Simulation summary

With binary-encounter-Bethe (BEB) theory on Hartree-Fock orbitals with an ωB97M-V threshold, we obtain for gaseous Mg(EtCp) (name: (ethylcyclopentadienyl)magnesium) (remark: not checked against measurements) a peak total electron-impact ionisation cross-section of 19.3 Å² and an electron energy at the peak of the ionisation cross section of 66 eV.